Compound; Symmetry; System; Method; Magnetic moment [μB per atom]; expt.
gamma′-Ni3Al; Pm-3m, no. 221; +2% biaxial strain in the (001) plane; GGA-PBEsol; 0.16; unstrained Ni3Al (Pm-3m): saturation moment per atom 0.0563 μB (magnetization measurement)